DFT results

1. amorphous HfO2 with 6.7 OH/nm², reaction O-H* + HfCl4 → O-HfCl3* + HCl at a full inhibitor layer of (dimethylamino)trimethylsilane (bound by SiMe3(NMe2) + H* → SiC3H9* + C2H7N; 2.5 per nm²), less one molecule per cell,, 1.19 nm² surface unit cell, gas-phase pressure of 10 Pa: transition-state theory on HSE06-D3(BJ)//r2SCAN+rVV10 (remark: not checked against measurements; from a constrained structure, not a true saddle; one patch of a glass that a learned potential made; other bonds change too; the products lie above the transition state; with estimated vibrations) log10 of the net rate per site in s⁻¹, ignoring competing reactions (150 °C) -4.9, log10 of the net rate per site in s⁻¹, ignoring competing reactions (250 °C) -1.4, log10 of the net rate per site in s⁻¹, ignoring competing reactions (350 °C) 0.9
2. amorphous Si3N4 with 4.3 NH2 and 4.3 NH per 100 Å² of surface, reaction [C5H7O2]* + HfCl4 → Cl* + [C5H7O2]HfCl3 at a full inhibitor layer of acetylacetone (enol) (bound by Hacac + NH2* → C5H7O2* + NH3; 3.4 per nm²), 1.16 nm² surface unit cell, gas-phase pressure of 10 Pa: transition-state theory on HSE06-D3(BJ)//r2SCAN+rVV10 (remark: not checked against measurements; its edge-sharing tetrahedra may be unusually reactive; one patch of a glass that a learned potential made; the slab has a lower form; with estimated vibrations) log10 of the net rate per site in s⁻¹, ignoring competing reactions (150 °C) -26.9, log10 of the net rate per site in s⁻¹, ignoring competing reactions (250 °C) -19.8, log10 of the net rate per site in s⁻¹, ignoring competing reactions (350 °C) -16.8
3. amorphous SiO2 with 4.1 OH/nm², reaction OH* + PhPO3H2 → C6H6O3P* + H2O (PhPO3H2 = phenylphosphonic acid), 1.45 nm² surface unit cell, gas-phase pressure of 10 Pa: transition-state theory on ωB97M-V//r2SCAN+rVV10 (remark: r2SCAN+rVV10 missed its lab check on sticking probabilities; one patch of a glass that a learned potential made; the slab has a lower form) log10 of the net rate per site in s⁻¹, ignoring competing reactions (150 °C) 2.5, log10 of the net rate per site in s⁻¹, ignoring competing reactions (250 °C) 3.8, log10 of the net rate per site in s⁻¹, ignoring competing reactions (350 °C) 3.1, log10 of the net rate per site in s⁻¹, ignoring competing reactions (450 °C) 2.2
4. clean Ru(0001) surface, reaction Ti(NMe2)4 → Ti(NMe2)3* + NMe2* (Ti(NMe2)4 = tetrakis(dimethylamido)titanium) at a full inhibitor layer of acetic acid (bound by AcOH → C2H3O2* + ½ H2; 7.6 per nm²), less one molecule per cell,, 1.57 nm² surface unit cell, gas-phase pressure of 10 Pa: transition-state theory on r2SCAN+rVV10 (remark: not checked against measurements; a surface atom is drawn up, over an unknown barrier; from a constrained structure, not a true saddle; the final products' energy is unknown; with estimated vibrations) log10 of the net rate per site in s⁻¹, ignoring competing reactions (150 °C) -73.1, log10 of the net rate per site in s⁻¹, ignoring competing reactions (250 °C) -60.4, log10 of the net rate per site in s⁻¹, ignoring competing reactions (350 °C) -51.8